Computed values

## Au8AgSn2 in C2/m, -1.5% uniaxial strain along [100]
DFT-PBEsol results
a-axis lattice constant: 15.04 Å
b-axis lattice constant: 4.176 Å
cell parameter along the c axis: 6.590 Å
ρ: 15.93 g cm⁻³
average nearest-neighbour interatomic distance: 2.869 Å
shortest bond length from Ag to its first coordination sphere: 2.871 Å

## trigonal Ni2Ag2In5Bi in P3m1, No. 156, -3% biaxial strain in the (0001) plane
DFT-r2SCAN results
remark: doubtful
density of states within about 0.2 eV of the Fermi energy: 0.450 states/eV per atom
strain energy: 13.14 meV/atom

## trigonal MgCd3SeTe3 in P3m1, No. 156, -3.6% biaxial strain in the (0001) plane
SCAN results
median photon energy hν for optical transitions: 4.962 eV
strain energy: 20.56 meV/atom
average in-plane stress (σ_xx + σ_yy)/2 (tensile > 0): -2.749 GPa

## monoclinic Co2Ru4Ni6Cu3 in C2/m, No. 12
DFT-r2SCAN results
magnetic moment per atom: 0.47 μ_B/atom

## cubic RuPd3 in Pm-3m, No. 221
DFT-PBEsol results
remark: without LO-TO splitting
top zone-centre optical mode: 227 cm-1

## cubic Sc3Tl in Pm-3m, No. 221
DFT (LDA) results
enthalpy of formation: -0.30 eV per atom

## yuanjiangite (AuSn)
TASK results
density of states within about 0.2 eV of the Fermi energy: 0.291 states/eV per atom
average v_F: 13.08 10⁵ m/s

## C4H20Cl6Ir2O6 in P-1, at 4 GPa
rVV10 results
theoretical electronic band gap: 1.92 eV

## rhombohedral RaPtCl6 in R-3m, No. 166, -0.75% biaxial strain in the (0001) plane
DFT-r2SCAN results
strong-absorption edge at α = 10 × 10⁴ cm⁻¹: 2.625 eV
optical reflectivity at a wavelength of 589 nm: 18.47 %
refractive index at a wavelength of 589 nm: 2.506
extinction coefficient at 589 nm: 0.058
refractive index at a wavelength of 193 nm: 1.350
extinction coefficient at 193 nm: 0.208

## orthorhombic Sr2Sn in Pnma, No. 62
DFT-PBEsol results
remark: doubtful: the gap is so narrow that the bands may be crossed or inverted
theoretical electronic band gap: 0.08 eV

## hexagonal ScTiSnN in P-6m2, No. 187
DFT-PBEsol results
enthalpy of formation: -1.32 eV per atom

## monoclinic selenium dioxide in Cc, No. 9
r2SCAN+D3(BJ) results
m_h* (harmonic average over directions): 2.621 m_0

## ScRuIn5 in P4/mmm
rMS-RPBEl results
enthalpy of formation: -0.26 eV per atom

## cubic NbNi7 in Fm-3m, No. 225
OFR2 results
density of states within about 0.2 eV of the Fermi energy: 1.132 states/eV per atom
spin polarisation in the vicinity of the Fermi level: -43.01 %
largest single-site spin moment (m_max): 0.712 Bohr magnetons

## Cu13Co2 in C2/m
PET-OMat-S (machine-learned potential) results
V/N: 11.7 A^3/atom

## hexagonal CsScTe2 in P6_3/mmc, No. 194
DFT (LDA) results
enthalpy of formation: -1.36 eV per atom